Simulation summary

When an O atom (neighbours Ga at 1.84 Å (which has 4 O), Ga at 2.17 Å (5 O), In at 2.19 Å (7 O), In at 2.34 Å (5 O)) in amorphous oxide of In and Ga in the atomic ratio 1:2 (quenched structure 4 without defects, reorganized into a lower-energy form, spectrum broadened by 1 eV, energy scale aligned using the measured ZnO peak) is calculated with r2SCAN with a full core hole (remark: such values missed their lab check; a learned potential made the glass), the O K-edge XANES onset energy at σ = 0.25 Mb is 532.22 eV, the intensity-weighted mean energy of the O K-edge absorption (528–548 eV) is 538.41 eV, the O K-edge XANES peak energy (peak 1 of 2) is 534.0 eV and the absorption peak position E_peak at the O K edge (peak 2 of 2) is 538.2 eV.
We ran r2SCAN on r2SCAN+rVV10 geometries on an F atom (in ClF; bonded to Cl) of reacted ClF3 (split into ClF (on O) and 2 × F (on Hf)) on pristine monoclinic HfO2(001) (0.95 nm⁻² coverage) (remark: the surface is metastable, as it has a lower form; other products may be lower; less sure, as electrons probably drifted into a level that the hole pulls down) and found that its Q_Bader of F (final state, incl. core-hole charge) is 0.09 e and its adsorbate Bader electron gain in the core-hole state (overstates charge transfer) is 0.55.
We ran LAK on r2SCAN geometries on Fd-3m Ge_(1−x)Cd_x with x = 1.56% (6.8×10²⁰ substitutional Cd atoms per cm³) (periodic charge-neutral doping, pristine r2SCAN lattice constants, SOC not included, using the L-valley conduction band edge) (remark: the same calculation in HSE06 missed its lab check) and found that its calculated doping-induced band gap change between the host-like band edges is -0.237 eV.
We ran DFT (r2SCAN) on one Co interstitial in carbon-doped oxide (SiCOH) with one in four bridges being CH2 (ensemble mean over amorphous models, lowest-energy site in each) (remark: not checked against measurements; the glass is a bond-switching model) and found that its (2+/1+) charge transition level above the VBM is 0.70 eV, its (1+/0) charge transition level above the VBM is 2.86 eV and its (0/1−) charge transition level above the VBM is 3.92 eV.
When the reaction B(C2H5)2* → BH(C2H5)* + C2H4(g) (β-hydride elimination; the group's β H atom goes to the B atom that bore the alkyl) at the two atoms of one dimer (Si-B(C2H5)2 and Si-H) on otherwise H-terminated Si(001)-(2×1) (cell area 2.36 nm²) is calculated with HSE06-D3(BJ)//r2SCAN+rVV10 (remark: not checked against measurements), the E(separated products) − E(initial state) is 1.77 eV.
When an O atom (bonded to 1 In, 1 Ga and 1 Zn; 2.70 Å from the defect) at interstitial H (charge -1; as H on metal; nearest metals Zn at 1.8 Å, In at 1.9 Å, Ga at 2.9 Å, Zn at 2.9 Å and In at 3.1 Å) in amorphous indium gallium zinc oxide with an atomic ratio of In:Ga:Zn = 1:4:1 is calculated with DFT (r2SCAN) (remark: not checked against measurements; a learned potential made the glass; usually not the lowest form at this charge; without the cell's charged background, about 0.2 eV higher per unit of positive charge; with the core hole its sign may differ), the initial-state O 1s core-level shift (CLS) from the mean O binding energy in the defect-free film is -0.28 eV and the ΔEB(O 1s, initial state) with respect to the same site in the defect-free cell is -0.26 eV.
When a single C atom inserted into amorphous W4N (in one cell, at the most stable site, with nearby atoms W 2.14, W 2.14, W 2.17, W 2.26, W 2.29, W 2.42, W 2.43 Å away, without zero-point energy) is calculated with RPBE on rescaled r2SCAN geometries (remark: not checked against measurements; a learned potential made the glass), the E_sol per atom at the most stable site, diamond reference is -1.02 eV.
When an O atom (bonded to 1 In, 1 Ga and 2 Zn at 1.86 to 2.14 Å) in amorphous In-Ga-Zn oxide (In:Ga:Zn = 1:1:2) (defect-free, quenched sample 7) is calculated with r2SCAN with semicore states (remark: such values missed their lab check; a learned potential made the glass), the ¹⁷O C_Q is -4.00 MHz.
When the gas-phase abstraction Ti(N(CH3)2)2Cl2 + CH3 → Ti(N(CH3)2)2Cl + CH3Cl is calculated with transition-state theory with Eckart tunneling on ωB97M-V//ωB97X-D3(BJ) (remark: not checked against measurements), the decadic logarithm of the reaction rate constant in cm³ per molecule per second at 100 °C in the high-pressure limit is -25.4, the decadic logarithm of the reaction rate constant in cm³ per molecule per second at 200 °C in the high-pressure limit is -22.9, the decadic logarithm of the reaction rate constant in cm³ per molecule per second at 300 °C in the high-pressure limit is -21.3 and the decadic logarithm of the reaction rate constant in cm³ per molecule per second at 400 °C in the high-pressure limit is -20.1.
When S diffusing interstitially in Ni3Si (Pm-3m) (exposed to S2 at 1 bar, extrapolated from infinite dilution, ignoring compound formation) is calculated with r2SCAN+rVV10 + harmonic transition-state theory on rescaled r2SCAN geometries and vibrations (remark: not checked against measurements; the small cell strains the interstitial, raising its energy; the small cell strains the saddle, raising its energy; one hop wasn't confirmed by a DFT saddle, so a barrier may be higher), the log10 permeability in atoms/(m·s) at 100 °C is -37.2, the log10 permeability in atoms/(m·s) at 400 °C is -12.8 and the log10 permeability in atoms/(m·s) at 800 °C is -1.5.
When Se-substituted zinc blende Zn0.67Mg0.33O (4.17% of anion sites) (zero external stress, random alloy modelled by one Zn32Mg16O46Se2 SQS) is calculated with DFT (r2SCAN) (remark: not checked against measurements), the relative energy (wurtzite phase = 0) is 24.5 meV per formula unit.
When Ta3B4 (Immm) is calculated with TASK (remark: not checked against measurements), the a-axis ρ₀λ figure of merit in the constant-mean-free-path approximation is 8.91 ×10⁻¹⁶ Ω m², the resistivity–mean free path product for transport along b, constant-λ approximation is 11.2 ×10⁻¹⁶ Ω m², the c-axis ρ₀λ figure of merit in the constant-mean-free-path approximation is 12.9 ×10⁻¹⁶ Ω m² and the directionally averaged resistivity–mean free path product, constant-λ approximation is 10.7 ×10⁻¹⁶ Ω m².
When NH2 adsorbed on bare Ge(111), with adatoms and rest atoms (2×2) (coverage 0.60 per nm², intact) is calculated with RPBE-D3//r2SCAN+rVV10 (remark: the same calculation in r2SCAN+rVV10 missed its lab check; the gap nearly closes, so it's sensitive to the cell and method; at best metastable, as a reacted form is lower in r2SCAN+rVV10), the adsorbate binding energy Eb (more negative = stronger binding) is -2.39 eV.
We ran transition-state theory on RPBE on an adsorbed Co monomer at a type-B step (triangular microfacet) on Ni(111) (remark: the same calculation in r2SCAN+rVV10 missed its lab check on barriers; the adatom is metastable, as it's lower once it enters or rearranges the surface; the prefactor is assumed, and may be tenfold off) and found that its exchange rate per path for step descent at 25 °C is 3.3e+09 s⁻¹, its exchange rate per path for step descent at 100 °C is 1.2e+10 s⁻¹ and its exchange rate per path for step descent at 250 °C is 5.7e+10 s⁻¹.
We ran r2SCAN+rVV10 on the reaction FeCl* + 2 F* → Fe vacancy + FeF2Cl(g) at a top Fe atom (originally bonded to 5 F) on FeF3(01-12), fivefold site (1.33 nm² supercell) (remark: not checked against measurements; a state may be metastable) and found that its energy required for desorption of the etch product is 4.69 eV.
When a Si atom (bonded to 3 O at 1.60 to 1.64 Å and 1 N at 1.85 Å; bonded to the added N; 1.3 Å into the amorphous SiO2 from the interface) at an O vacancy with added N (charge +3; 0.6 Å into the amorphous SiO2 from the interface) in a stack of monoclinic HfO2(001) on amorphous SiO2 is calculated with PBEsol ΔSCF on HSE06 geometries (remark: atoms' shifts narrowly missed their lab check; one small model of the interface; includes a wider rearrangement of the stack; atoms move off their sites; the atoms were relaxed in a higher electronic state; a final state kept from drawing electrons into an empty level; the frozen core made Si's shifts 12% too large in test molecules), the Si 2p core-level shift with respect to the mean binding energy in the interior of a-SiO2 without the defect is 0.51 eV, the Si 2p binding energy shift due to initial-state effects, relative to the line averaged over the interior of the amorphous SiO2 before the defect is introduced is 1.29 eV and the Si 2p binding energy shift arising from final-state effects, relative to the average line inside the amorphous SiO2 in the absence of the defect is -0.78 eV.
When a pair made of a Mg dopant on a B site and a N-on-B antisite in h-BN (at the measured lattice, charge 0, spin 1/2, about C1 symmetry, nucleus: N with 1 N at 1.39 Å and 2 B at 1.45 to 1.47 Å, 1.39 Å from the atom with the most spin) is calculated with hybrid DFT (HSE06), the site-projected net spin of p character (PAW sphere) is 0.034 electrons.
When the Si vacancy-H complex in the near-interface region of SiO2 on polar faces of 4H-SiC (0.7 Å deep in 4H-SiC, interface 1, Si-face (0001) 4H-SiC/SiO2) is calculated with hybrid DFT (HSE06) (remark: one site in one model; this method missed its lab check), the thermodynamic transition level ε(-2/-3) relative to the 4H-SiC valence band maximum is 2.69 eV.
When a surface Al atom (bonded to 3 N, and to N of the adsorbate; 1.7 Å below the adsorbate-free surface's top heavy atom) beside intact adsorbed HNMe2 on AlN(0001) surface with three F atoms per four surface Al atoms (1.00 nm⁻² coverage) is calculated with r2SCAN on r2SCAN+rVV10 geometries (remark: the slab has an unscreened polarization field; a bond of the surface opens), the ground-state Bader charge of Al is 2.40 e and the Q_Bader of Al (final state, incl. core-hole charge) is 2.65 e.
When a pair made of a Cd dopant on a Ga site and a Mg dopant on a Ga site in hexagonal GaN (charge -1, spin 1/2, about Cs symmetry, nucleus: N with 3 Ga at 1.90 to 1.93 Å and 1 Cd at 2.15 Å, 3.49 Å from the atom with the most spin, mean of 2 alike) is calculated with DD-PBE0 on HSE06 geometries, the a_iso(¹⁴N) is 2.40 MHz, the ¹⁴N dipolar HFCC A_dip (A∥ = A_iso + 2A_dip) is 3.43 MHz, the e²Qq/h (¹⁴N) is -0.58 MHz and the atomic spin population (Voronoi partitioning) is 0.064 electrons.
We ran CCSD(T)//ωB97X-D3(BJ) on the gas-phase dissociation SeCl(NEt2) → Se(NEt2) + Cl (remark: not checked against measurements) and found that its BDE(0 K) is 2.52 eV.
When the Si–H bond-breaking reaction of the model silicon cluster SiH(SiH3)F-H with HF2⁻ in water (microsolvated by 3 extra waters, 1 mol/L etchant, associative route) is calculated with LC-ωPBE-D3(BJ)/SMD//B3LYP-D4 (remark: this method missed its lab check), the G(reactant complex) − G(separated reactants) at 25 °C is 24.2 kJ mol⁻¹, the Gibbs free energy of the intermediate (adduct) relative to the separated reactants at 25 °C is 11.3 kJ mol⁻¹, the Gibbs energy of the second transition state relative to the separated reactants (Si-O forms, Si-H breaks and H transfer, 25 °C) is 57.5 kJ/mol and the relative free energy of the product complex (PC) at 25 °C, with the sum of the isolated reactants set to zero is -82.2 kJ mol⁻¹.
We ran PBEsol on r2SCAN geometries on Au on Al's site in OsAl (Pm-3m) (rich limits set by the pure elements or spontaneous vacancies, ignoring other compounds) (remark: not checked against measurements) and found that its Au impurity formation energy in the Os-rich limit, referenced to bulk Au is 2.02 eV and its Au impurity formation energy in the Al-rich limit, referenced to bulk Au is 2.72 eV.
When a gain peak (mostly the O-H stretch of hydrogen-bonded OH bonded to two Al) in the infrared difference spectrum (after less before, reacting groups only, field normal to the surface, 20 cm-1 line width) of the step O-SiMe3* + Al2Me6 → O-Al2Me5* + SiMe4 (earlier: SiMe3(NMe2) binds at O-H and loses NMe2 as HNMe2) on OH-terminated α-Al2O3(0001) with 15.3 bridging OH nm⁻² (1.4 nm² surface cell) is calculated with r2SCAN+rVV10 (remark: such values missed their lab check in r2SCAN+rVV10; the product may have lower forms), the harmonic frequency ω is 3619 cm^-1.